Simulation summary

We ran optB88-vdW//r2SCAN+rVV10 on an inhibitor layer of butanethiol (bound by BuSH + OH* → C4H9S* + H2O) on amorphous InGaZnO4 with 6.9 OH per 100 Å² of surface (1.16 nm² cell) (remark: r2SCAN+rVV10 missed its lab check on layers' densities and losses; one patch of a glass that a learned potential made; the slab has a lower form) and found that its reaction energy per newly adsorbed molecule as the surface density rises from 0 to 0.9 molecules/nm² is -0.90 eV, its reaction energy per newly adsorbed molecule as the surface density rises from 0.9 to 1.7 molecules/nm² is -0.69 eV, its reaction energy per newly adsorbed molecule as the surface density rises from 1.7 to 2.6 molecules/nm² is -0.68 eV, its reaction energy per newly adsorbed molecule as the surface density rises from 2.6 to 3.4 molecules/nm² is -0.70 eV, its reaction energy per newly adsorbed molecule as the surface density rises from 3.4 to 4.3 molecules/nm² is -0.40 eV and its reaction energy per newly adsorbed molecule as the surface density rises from 4.3 to 5.2 molecules/nm² is -0.28 eV.
When an inhibitor layer of methoxytrimethylsilane (bound by SiMe3(OMe) → SiC4H11O* + ½ H2) on clean W(110) surface (1.48 nm² cell) is calculated with r2SCAN+rVV10 (remark: this method missed its lab check on layers' densities and losses; a molecule has in effect broken), the reaction energy per newly adsorbed molecule as the surface density rises from 1.3 to 2 molecules/nm² is -1.69 eV, the reaction energy per newly adsorbed molecule as the surface density rises from 2 to 2.7 molecules/nm² is -0.69 eV and the reaction energy per newly adsorbed molecule as the surface density rises from 2.7 to 3.4 molecules/nm² is 1.07 eV.
We ran HSE06-D3(BJ)//r2SCAN+rVV10 on an inhibitor layer of isopropanol (bound by iPrOH → C3H7O* + H*, opening a bond of the surface) on amorphous SiO2 with 4.1 OH per 100 Å² of surface (1.45 nm² cell) (remark: r2SCAN+rVV10 missed its lab check on layers' densities and losses; one patch of a glass that a learned potential made; sensitive to the site; the slab has a lower form; this layer may not form) and found that its reaction energy per newly adsorbed molecule as the surface density rises from 0 to 0.7 molecules/nm² is -1.41 eV.
We ran r2SCAN+rVV10 on rev-vdW-DF2 geometries on an ordered monolayer of the phosphonic acid C6H7O3P (R-PO(OH)2 → RPO3H* + ½ H2, R = phenyl) on bare Ta(110) (remark: not checked against measurements; a small difference, which magnifies errors) and found that its energy change per molecule added on taking the packing density from 3.72 to 4.35 per nm² (negative if energy is released) is -3.1 eV.
We ran r2SCAN+rVV10 on rev-vdW-DF2 geometries on an ordered monolayer of the phosphonic acid C11H25O3P (R-PO(OH)2 → RPO3H* + H*, R = undecyl, H* on a surface anion) on pristine m-ZrO2(-111) (remark: not checked against measurements; a small difference, which magnifies errors; at one density or more, a proton has passed between the heads, so the equation gives their average form; at one density or more, protons moved, so the layer isn't quite the equation's product) and found that its energy change per molecule added on taking the packing density from 2.25 to 4.51 per nm² (negative if energy is released) is -2.7 eV.
We ran r2SCAN+rVV10 on an inhibitor layer of methoxytrimethylsilane (bound by SiMe3(OMe) → SiC4H11O* + ½ H2) on clean Ru(0001) surface (1.57 nm² cell) (remark: this method missed its lab check on layers' densities and losses) and found that its reaction energy per newly adsorbed molecule as the surface density rises from 0 to 0.6 molecules/nm² is -1.23 eV.
When an ordered monolayer of the phosphonic acid C11H25O3P (R-PO(OH)2 → RPO3H* + ½ H2, R = undecyl) on bare Cu(111) surface is calculated with r2SCAN+rVV10 on rev-vdW-DF2 geometries (remark: not checked against measurements; a small difference, which magnifies errors), the energy change per molecule added on taking the packing density from 3.64 to 4.55 per nm² (negative if energy is released) is -2.3 eV and the energy change per molecule added on taking the packing density from 4.55 to 5.21 per nm² (negative if energy is released) is -2.7 eV.
When an inhibitor layer of butylphosphonic acid (bound by BuPO3H2 + OH* → PC4H10O3* + H2O) on amorphous HfO2 with 6.7 OH per 100 Å² of surface (1.19 nm² cell) is calculated with rev-vdW-DF2//r2SCAN+rVV10 (remark: r2SCAN+rVV10 missed its lab check on layers' densities and losses; one patch of a glass that a learned potential made; sensitive to the site; some protons have moved), the reaction energy per newly adsorbed molecule as the surface density rises from 0 to 0.8 molecules/nm² is -1.81 eV, the reaction energy per newly adsorbed molecule as the surface density rises from 0.8 to 1.7 molecules/nm² is -1.76 eV, the reaction energy per newly adsorbed molecule as the surface density rises from 1.7 to 2.5 molecules/nm² is -1.67 eV, the reaction energy per newly adsorbed molecule as the surface density rises from 2.5 to 3.3 molecules/nm² is -1.14 eV and the reaction energy per newly adsorbed molecule as the surface density rises from 3.3 to 4.2 molecules/nm² is -0.82 eV.
When an inhibitor layer of trimethoxy(phenyl)silane (bound by SiPh(OMe)3 + H* → SiC8H11O2* + CH4O) on amorphous Al2O3 with 7.2 OH per 100 Å² of surface (1.11 nm² cell) is calculated with r2SCAN+rVV10 (remark: this method missed its lab check on layers' densities and losses; one patch of a glass that a learned potential made; sensitive to the site; the slab has a lower form), the reaction energy per newly adsorbed molecule as the surface density rises from 0 to 0.9 molecules/nm² is -1.20 eV and the reaction energy per newly adsorbed molecule as the surface density rises from 0.9 to 1.8 molecules/nm² is -0.98 eV.
When an ordered monolayer of the alkyne C10H18 (R-C≡CH → RCC* + ½ H2, R = octyl) on bare Co(0001) surface is calculated with BEEF-vdW on rev-vdW-DF2 geometries (remark: not checked against measurements; a small difference, which magnifies errors), the energy change per molecule added on taking the packing density from 3.81 to 4.76 per nm² (negative if energy is released) is -1.6 eV and the energy change per molecule added on taking the packing density from 4.76 to 5.44 per nm² (negative if energy is released) is -0.8 eV.
We ran r2SCAN+rVV10 on an inhibitor layer of butylphosphonic acid (bound by BuPO3H2 + OH* → PC4H10O3* + H2O) on amorphous Ta2O5 with 4.7 OH per nm² (1.27 nm² cell) (remark: this method missed its lab check on layers' densities and losses; one patch of a glass that a learned potential made; sensitive to the site; the slab has a lower form) and found that its reaction energy per newly adsorbed molecule as the surface density rises from 0 to 0.8 molecules/nm² is -1.52 eV, its reaction energy per newly adsorbed molecule as the surface density rises from 0.8 to 1.6 molecules/nm² is -1.33 eV, its reaction energy per newly adsorbed molecule as the surface density rises from 1.6 to 2.4 molecules/nm² is -1.31 eV, its reaction energy per newly adsorbed molecule as the surface density rises from 2.4 to 3.1 molecules/nm² is -0.94 eV, its reaction energy per newly adsorbed molecule as the surface density rises from 3.1 to 3.9 molecules/nm² is -1.34 eV and its reaction energy per newly adsorbed molecule as the surface density rises from 3.9 to 4.7 molecules/nm² is -0.77 eV.
When an ordered monolayer of the thiol C18H38S (R-SH → RS* + H*, R = octadecyl, H* on a surface anion) on bare monoclinic WO3(001) is calculated with optB88-vdW on rev-vdW-DF2 geometries (remark: not checked against measurements; a small difference, which magnifies errors; at one density or more, protons moved, so the layer isn't quite the equation's product), the energy change per molecule added on taking the packing density from 1.84 to 3.69 per nm² (negative if energy is released) is -3.2 eV.
When an inhibitor layer of 1,2,4-triazole (bound by triazole → C2H3N3*) on clean Mo(110) surface (1.54 nm² cell) is calculated with rev-vdW-DF2//r2SCAN+rVV10 (remark: r2SCAN+rVV10 missed its lab check on layers' densities and losses), the reaction energy per newly adsorbed molecule as the surface density rises from 0 to 0.7 molecules/nm² is -4.53 eV, the reaction energy per newly adsorbed molecule as the surface density rises from 0.7 to 1.3 molecules/nm² is -4.56 eV, the reaction energy per newly adsorbed molecule as the surface density rises from 1.3 to 2 molecules/nm² is -5.03 eV, the reaction energy per newly adsorbed molecule as the surface density rises from 2 to 2.6 molecules/nm² is -4.38 eV and the reaction energy per newly adsorbed molecule as the surface density rises from 2.6 to 3.3 molecules/nm² is -2.11 eV.
When an ordered monolayer of the amine C8H19N (R-NH2 → RNH2*, R = octyl) on pristine Cu2O(111) is calculated with rev-vdW-DF2 (remark: not checked against measurements; a non-stoichiometric surface may be more stable; a small difference, which magnifies errors; at one density or more, not every molecule is bonded to the surface; at one density or more, includes a rearrangement of the surface), the energy change per molecule added on taking the packing density from 3.23 to 4.84 per nm² (negative if energy is released) is -1.1 eV.
We ran ωB97M-V//r2SCAN+rVV10 on an inhibitor layer of butylphosphonic acid (bound by BuPO3H2 + H* → PC4H10O3* + H2) on silicon (100) surface, 2×1 dimer reconstruction, with one hydrogen atom on each dimer atom (1.18 nm² cell) (remark: r2SCAN+rVV10 missed its lab check on layers' densities and losses; this layer may not form) and found that its reaction energy per newly adsorbed molecule as the surface density rises from 5.1 to 5.9 molecules/nm² is 0.71 eV.
When an inhibitor layer of aniline (bound by aniline → aniline*) on bare Ir(111) (1.59 nm² cell) is calculated with optB88-vdW//r2SCAN+rVV10 (remark: r2SCAN+rVV10 missed its lab check on layers' densities and losses), the reaction energy per newly adsorbed molecule as the surface density rises from 0 to 0.6 molecules/nm² is -2.20 eV.
When an inhibitor layer of butanal (bound by butanal → C4H8O*) on amorphous MoO3 with 4.1 OH/nm² (model of the native oxide on Mo) (1.46 nm² cell) is calculated with optB88-vdW//r2SCAN+rVV10 (remark: r2SCAN+rVV10 missed its lab check on layers' densities and losses; one patch of a glass that a learned potential made; some protons have moved; this layer may not form), the reaction energy per newly adsorbed molecule as the surface density rises from 0 to 0.7 molecules/nm² is -0.66 eV, the reaction energy per newly adsorbed molecule as the surface density rises from 0.7 to 1.4 molecules/nm² is -1.07 eV, the reaction energy per newly adsorbed molecule as the surface density rises from 1.4 to 2 molecules/nm² is -0.88 eV, the reaction energy per newly adsorbed molecule as the surface density rises from 2 to 2.7 molecules/nm² is -0.43 eV, the reaction energy per newly adsorbed molecule as the surface density rises from 2.7 to 3.4 molecules/nm² is -0.55 eV and the reaction energy per newly adsorbed molecule as the surface density rises from 3.4 to 4.1 molecules/nm² is -0.48 eV.
When an inhibitor layer of pyridine (bound by pyridine → C5H4N* + ½ H2) on clean TiN(100) surface (1.78 nm² cell) is calculated with r2SCAN+rVV10 (remark: this method missed its lab check on layers' densities and losses; its electronic state is in doubt), the reaction energy per newly adsorbed molecule as the surface density rises from 0 to 0.6 molecules/nm² is -0.80 eV, the reaction energy per newly adsorbed molecule as the surface density rises from 0.6 to 1.1 molecules/nm² is -0.87 eV, the reaction energy per newly adsorbed molecule as the surface density rises from 1.1 to 1.7 molecules/nm² is -0.84 eV, the reaction energy per newly adsorbed molecule as the surface density rises from 1.7 to 2.2 molecules/nm² is -0.87 eV, the reaction energy per newly adsorbed molecule as the surface density rises from 2.2 to 2.8 molecules/nm² is -0.84 eV and the reaction energy per newly adsorbed molecule as the surface density rises from 2.8 to 3.4 molecules/nm² is -0.87 eV.
When an inhibitor layer of butylphosphonic acid (bound by BuPO3H2 → PC4H10O3* + H*) on clean (001) surface of C54-TiSi2 (1.57 nm² cell) is calculated with r2SCAN+rVV10 (remark: this method missed its lab check on layers' densities and losses; sensitive to the site; the slab has a lower form), the reaction energy per newly adsorbed molecule as the surface density rises from 0 to 0.6 molecules/nm² is -3.53 eV, the reaction energy per newly adsorbed molecule as the surface density rises from 0.6 to 1.3 molecules/nm² is -3.64 eV, the reaction energy per newly adsorbed molecule as the surface density rises from 1.3 to 1.9 molecules/nm² is -3.10 eV, the reaction energy per newly adsorbed molecule as the surface density rises from 1.9 to 2.6 molecules/nm² is -3.11 eV, the reaction energy per newly adsorbed molecule as the surface density rises from 2.6 to 3.2 molecules/nm² is -2.91 eV and the reaction energy per newly adsorbed molecule as the surface density rises from 3.2 to 3.8 molecules/nm² is -2.49 eV.
We ran rev-vdW-DF2//r2SCAN+rVV10 on an inhibitor layer of isopropanol (bound by iPrOH → C3H7O* + H*, opening a bond of the surface) on amorphous Si3N4, surface groups: 4.3 NH2/nm² + 4.3 NH/nm² (1.16 nm² cell) (remark: r2SCAN+rVV10 missed its lab check on layers' densities and losses; one patch of a glass that a learned potential made; sensitive to the site; the slab has a lower form; this layer may not form) and found that its reaction energy per newly adsorbed molecule as the surface density rises from 0 to 0.9 molecules/nm² is -1.70 eV.
When an ordered monolayer of the alcohol C12H26O (R-OH → RO* + H*, R = dodecyl, H* on a surface anion) on bare (101) surface of anatase TiO2 is calculated with rev-vdW-DF2 (remark: not checked against measurements; a small difference, which magnifies errors; at one density or more, protons moved, so the layer isn't quite the equation's product), the energy change per molecule added on taking the packing density from 2.58 to 3.45 per nm² (negative if energy is released) is -1.9 eV and the energy change per molecule added on taking the packing density from 3.45 to 5.17 per nm² (negative if energy is released) is -1.9 eV.